First-principles data

r²SCAN gives hexagonal ScMgZn4 (space group P6/mmm) a worst-axis ρ0λ of 11.5 ×10⁻¹⁶ Ω m².

r²SCAN+U gives monoclinic La15Ni8O32 (space group Cm) a theoretical energy gap of 0.0 eV.

r²SCAN gives Sc3SiSe2 (space group Immm) a Sc–Si nearest-neighbor distance of 2.66 Å and a Sc–Se nearest-neighbor distance of 2.73 Å.

r²SCAN predicts that tetragonal Rb3Cd2Cl2F5 (space group I4/mmm) has an average Bader volume per Rb atom of 25.4 Å^3, an average Bader volume per Cd atom of 14.2 Å^3, an average Bader volume per Cl atom of 33.8 Å^3 and an average Bader volume per F atom of 15.4 Å^3.